Simulation summary

crystal, symmetry, theory, volume [Å³/atom]
AuCa, Cmcm, PET-OMAD-S (machine-learned potential), 27.2